Simulation summary

Task: estimate the DFT (PBEsol) result for Sc4SiTe3 in I4/mmm.
Answer: elastic stiffness c33 142.0 GPa, elastic stiffness c44 26.19 GPa, ν_VRH 0.263, vL (polycrystal) 4.891 km/s, shear sound speed (polycrystalline) 2.776 km/s and Debye temperature from elastic constants 321.4 K

Q: What does r2SCAN meta-GGA give for the Ru_Co defect in hexagonal Co3Si in P63/mmc (1 out of 18)?
A: The substitution energy is 0.2 eV.

Task: estimate the SCAN+rVV10 result for triclinic W9Tl2Si16 in P1 (far configuration) (remark: doubtful: it includes the strain energy of another functional's geometry).
Answer: defect pairing energy (negative when pairing is favourable) -0.379 eV

Task: estimate the DFT (PBEsol) result for a (1 0 0) slab of tetragonal FeCo5Zn2 in I4/mmm (d_slab = 3.9 Å).
Answer: γ_surf 2.2 J m-2

Task: estimate the DFT-LDA result for a two-dimensional structure of monoclinic ordered SnS0.5Se1.5 in Cm (1-layer-thick film) (remark: doubtful: it includes the strain energy of another functional's geometry).
Answer: formation energy per atom -0.3 eV/atom

Q: What does HSE06 hybrid DFT give for the neutral Ga_In defect (site 3 of 5) in monoclinic ordered In0.625Ga0.375N in Pm (32-atom supercell, referenced to the pure elements)?
A: The defect formation energy is -0.9 eV.

Task: estimate the SevenNet-0 (machine-learned potential) result for the neutral Pd_Au defect (next to 5 Au and 5 Zr) in tetragonal Zr2PdAu3 in P4mm (24-atom supercell, referenced to the pure elements).
Answer: defect formation energy -0.3 eV

Q: What does TASK give for the neutral V_Ag defect in orthorhombic Sc6CoAg2 in Amm2 (27 atoms per supercell)?
A: The electronic density of states near the Fermi level (within about 0.4 eV) is 1.174 states/eV per atom.

Task: estimate the DFT (PBEsol) result for monoclinic Zn2PbGeAs4 in C2.
Answer: a-axis lattice constant 8.179 angstrom, length of lattice vector b 11.62 angstrom, unit cell dimension c 5.786 angstrom, crystallographic density Dx 6.060 g/cm^3, ⟨dNN⟩ 2.474 angstrom and mean Pb–neighbor distance (4 nearest neighbors) 2.694 angstrom

Task: estimate the r2SCAN meta-GGA result for monoclinic Sc2PtRh7In6 in Pm.
Answer: crystallographic density Dx 10.62 g/cm^3, ⟨dNN⟩ 2.744 angstrom, mean Rh–neighbor distance (8 nearest neighbors) 2.781 angstrom and mean Pt–neighbor distance (8 nearest neighbors) 2.823 angstrom

Q: What does DFT (PBEsol) give for the neutral V_Al defect (site 4 of 5) in rhombohedral InGaAl5P7 in R3m (42-atom supercell, referenced to the pure elements)?
A: The defect formation energy is 5.0 eV.

Task: estimate the DFT-LDA result for the Hf_Ti defect in D019 Ti3In (1 out of 18).
Answer: electronic density of states near the Fermi level (within about 0.4 eV) 1.306 states/eV per atom

Q: What does HSEsol give for rhombohedral HfSn2S3Se3 in R3?
A: The theoretical direct band gap is 1.550 eV.

Q: What does vdW-DF-C09 give for the (110) surface of Fe2Pt3Ni in P4/mmm (7.6 Å film)?
A: The work function is 4.9 eV.

Q: What does DFT (PBEsol) give for a neutral In interstitial in CoNi2InSb in P-6m2 (30-atom cell)?
A: The electronic density of states near the Fermi level (within about 0.4 eV) is 0.781 states/eV per atom.

Task: estimate the r2SCAN meta-GGA result for the neutral Zn_Au defect (site 5 of 5) in tetragonal Au12AgZn3 in P4/mmm (32-atom supercell, referenced to the pure elements) (remark: doubtful).
Answer: defect formation energy -0.2 eV